formula, space group, system, method, remark, result
gaseous MgCp(NEt2)⁺, -, "doublet, cation of: (cyclopentadienyl)(diethylamido)magnesium", ωB97X-D3(BJ), -, distance from central Mg to ligand C 2.252 angstrom; distance between Mg and N 2.052 angstrom; ∠(Cp_cent–Mg–N) 179 deg
rutile GeO2, P42/mnm, interstitial Au, DFT-r2SCAN, the spin is unsure; a lower state may be missing, μ_Au in the PAW sphere at defect charge state q = +2 0.45 Bohr magnetons
non-crystalline In–Ga–Zn oxide with [In]:[Ga]:[Zn] = 3:1:1, -, "O atom (bonded to 1 In and 3 Ga; 2.58 Å from the defect) at an O vacancy holding one H (charge +1; as H on metal; the missing O was bonded to 1 In and 2 Ga; nearest metals Ga at 1.9 Å, Ga at 2.2 Å, In at 2.8 Å, In at 3.4 Å and In at 3.5 Å)", HSE06 on r2SCAN geometries, such values missed their lab check; a learned potential made the glass, nuclear quadrupole coupling constant C_Q of ¹⁷O 2.21 MHz
bilayer of WSSe (Se-W-S from the bottom) on WSSe (S-W-Se from the bottom) with its upper layer shifted 5/12 of the cell's long diagonal from AbA AbA stacking, -, "at +4% biaxial strain, sites lettered from the bottom, anions in capitals, AbA BcB is at 1/3", r2SCAN+rVV10, not checked against measurements, relative energy with respect to AbA BcB stacking 8.66 meV per unit cell; van der Waals gap (distance between facing atomic planes) 3.331 angstrom; potential step (top vacuum minus bottom vacuum) -31.6 mV
monoclinic gallium oxide, -, "carbon on the oxygen site paired with an oxygen vacancy defect (C_O–Vac_O), O sites: CN = 3 to Ga, d_avg = 1.91 Å, and CN = 4 to Ga, d_avg = 2.01 Å, M = 0 μB (q = 0), 1 μB (q = -1)", DFT-HSE06, "one charge is never the lowest (negative U); one vibration describes it poorly; such barriers missed their lab check, and real ones can be far lower", "classical e⁻ capture barrier (CCD curve crossing, q_initial = 0) 0.54 eV"
Nb₃Al (triniobium aluminide), Pm3̄n, "suspended (100)-oriented film, 0.72 nm in thickness,, 5 atomic layers thick, Al/Nb-terminated on both sides, at 300 K, current parallel to the better-conducting in-plane <100> axis", RPBE on rescaled r2SCAN geometries, not checked against measurements; functionals differ widely on its moments, ballistic electrical conductance per unit transverse length 5.95 G₀/nm; area-normalized ballistic conductance 0.639 ×10¹⁵ S/m²; ratio of ballistic conductance per cross-sectional area to that of the bulk 0.666; conductivity relative to bulk at the same constant relaxation time 0.766
Mo(PF3)6 adsorbed on Si-terminated tetragonal MoSi2(112) precovered with 19.4 Mo per nm², -, 1.65 nm² cell, rev-vdW-DF2, this method missed its lab check on clean surfaces; it binds differently on the clean surface, shift in adsorption energy vs. the clean surface (positive if weaker) -0.25 eV
amorphous In₂O₃ (a-In₂O₃), -, "O atom (bonded to 3 In; 3.21 Å from the defect) at an O vacancy holding one H (charge +1; as H on metal; the missing O was bonded to 4 In; nearest metals In at 2.1 Å, In at 2.1 Å, In at 2.4 Å, In at 2.5 Å and In at 3.5 Å)", DFT-r2SCAN, "not checked against measurements; a learned potential made the glass; without the cell's charged background, about 0.2 eV higher per unit of positive charge; with the core hole its sign may differ", "O 1s XPS binding energy shift (initial-state approximation) referenced to the mean of all O sites in the defect-free film 0.29 eV; O 1s BE shift (initial state only, same atom, defective minus pristine) 0.07 eV"
bare AlN(101̄0), -, "reaction B(C2H5)3(g) → B(C2H5)2* + C2H5* (dissociative adsorption; B(C2H5)2 goes to the N atom and C2H5 to the Al atom) at two top atoms that face each other across a trough (bare Al and bare N), periodic cell with a 1.23 nm² cross section", HSE06-D3(BJ)//r2SCAN+rVV10, not checked against measurements, E(pre-reaction complex) − E(surface) − E(gas-phase reactant) -2.27 eV; energy of reaction from isolated reactants to product -2.18 eV
interstitial oxygen near the SiO₂/Si(111) heterointerface, -, "6.2 Å inside a-SiO₂ from interface 1, Si coordination number 2 (q = 0) and 2 (q = -2)", TASK, one site in one model; one charge is only metastable; includes a wider rearrangement of the stack; the defect moves or rebonds away from this site; not converged with the cell's size; its depth differs with its charge; the same calculation in HSE06 missed its lab check, defect level (0/-2) above EV of silicon -0.02 eV
sixth transition state in the aqueous cleavage of the Si-Si bond of SiF3-SiH3 (a cluster model of silicon) by NH2O⁻, -, "3 further explicit waters, etchant at 1 mol/L, associative path; at this point: H transfer", B3LYP-D4/C-PCM, -, distance between the central Si and the leaving Si 5.340 angstrom; modulus of the imaginary frequency ωi 1038 cm⁻¹
"thermal ALD of WSi2 on Si-terminated tetragonal WSi2(112) from W((CH3)3CN)2(N(CH3)2)2, then SiH4", -, "doses: 10 Pa for 2 s then 100 Pa for 10 s, with 5 s purges", a mean-field microkinetic model on r2SCAN+rVV10//rev-vdW-DF2 (worse than guessing on published processes), "this model missed its lab check; growth from the precursor alone may be false; the model has no sink for the precursor's carbon, so any that stays limits growth; saturation is unsure, as dense layers rebuild the surface; no growth of WSi2, with solid Si3N4 favoured; that may be false, as this functional puts deposition too far uphill; not yet steady", net Si loading per cycle at T = 300 °C 0.033 atoms/nm²; net W loading per cycle at T = 300 °C 0.017 atoms/nm²